{"compound": "interstitial hydrogen in amorphous SnO2", "system": "mean over 3 sites with 3 Sn around the hydroxyl's O, Fermi level at the conduction band minimum, against ½H2", "method": "HSE06", "remark": "a learned potential made the glass; not checked against measurements", "formation energy of the defect in the +1 charge state [eV]": -1.27}
{"compound": "amorphous Ga-Zn oxide (Ga:Zn = 5:1)", "system": "O atom (bonded to 2 Ga and 1 Zn; 3.68 Å from the defect) at interstitial H (charge -1; as a hydroxyl; nearest metals Ga at 2.3 Å, Ga at 2.4 Å, Ga at 2.6 Å, Zn at 2.7 Å and Ga at 3.1 Å)", "method": "r2SCAN", "remark": "not checked against measurements; a learned potential made the glass; metals trap two of the electrons; without the cell's charged background, about 0.2 eV higher per unit of positive charge; with the core hole its sign may differ", "initial-state O 1s core-level shift (CLS) from the mean O binding energy in the defect-free film [eV]": 0.22, "O 1s BE shift (initial state only, same atom, defective minus pristine) [eV]": 0.08}
{"compound": "intermediate in aqueous HF cleavage of the Si-N bond of Si(OH)3-NHSiH3, a Si3N4 cluster model", "system": "1 further explicit water, etchant at 1 mol/L, associative path; at this point: adduct", "method": "B3LYP-D4/C-PCM", "d(Si–N) for the bond to the leaving group [Å]": 1.980, "d(Si–F) of the new bond [Å]": 1.704, "angle between the newly bound group and the leaving group at the reaction center [°]": 179}
{"compound": "amorphous Al2O3 film on a β-Ga2O3(-201) substrate", "system": "Al atom (bonded to 6 O at 1.91 to 2.14 Å; 3.5 Å from the defect's centre; 4.6 Å into the amorphous Al2O3 from the other interface) at interstitial H (charge +1; 4.5 Å into the amorphous Al2O3 from the interface) in a stack", "method": "PBEsol ΔSCF on HSE06 geometries", "remark": "atoms' shifts narrowly missed their lab check; one small model of the interface; the glass has partly ordered; includes a wider rearrangement of the stack; the frozen core made Al's shifts 12% off in test molecules", "XPS binding-energy shift of Al 2p from the same atom's defect-free value [eV]": 0.60, "initial-state Al 2p binding energy shift relative to the same atom in the defect-free structure [eV]": 0.65, "Al 2p chemical shift due to final-state effects, relative to the same atom in the defect-free system [eV]": -0.05}
{"compound": "cyclo-CCH(O)CH2CH2CCHCHCH2 adsorbed on Rh(100)", "method": "rev-vdW-DF2", "minimum bond length from adsorbed-species oxygen to surface rhodium [Å]": 2.08, "minimum bond length from adsorbed-species carbon to surface rhodium [Å]": 2.02, "O-C bond length of the adsorbed species [Å]": 1.44, "maximum C-C bond length within the adsorbate [Å]": 1.55}
{"compound": "loss of one H atom from adsorbed CH3CH(CH3)OH to the Ru(0001) surface, leaving CH3C(CH3)OH* and H*, at a CO precoverage of 9.8 per nm²", "system": "1.02 nm² cell", "method": "harmonic transition-state theory on r2SCAN+rVV10//rev-vdW-DF2", "remark": "the same calculation in rev-vdW-DF2 missed its lab check on clean surfaces' barriers; the barrier may be too high, as the path starts above the reactants' lowest state; the barrier may be too low, as DFT didn't follow the whole path; may be too fast, as any rise to the separated fragments isn't counted", "200 °C forward rate constant, log10(k/s⁻¹)": 2.5, "300 °C forward rate constant, log10(k/s⁻¹)": 4.3, "400 °C forward rate constant, log10(k/s⁻¹)": 5.5}
{"compound": "cubic lanthanum oxide", "space_group": "Ia-3", "system": "K(i) center, with the pure elements as reservoirs", "method": "r2SCAN with HSE06 band edges", "remark": "a lower state may be missing; not checked against measurements", "E_form (E_F at midgap) [eV]": 1.13, "q minimizing the formation energy E_f(q) at E_F = E_g/2 above the VBM [e]": 1}
{"compound": "NO adsorbed on bare θ-TaN(0001), ending in Ta", "system": "coverage 1.12 per nm², intact", "method": "r2SCAN+rVV10", "remark": "the surface is metastable, as it has a lower form; at best metastable, as a reacted form is lower in r2SCAN+rVV10", "min. d(O–Ta), adsorbate O to surface Ta [Å]": 2.21, "min. d(N–Ta), adsorbate N to surface Ta [Å]": 1.99, "largest Δr(N–O) upon adsorption [Å]": 0.256}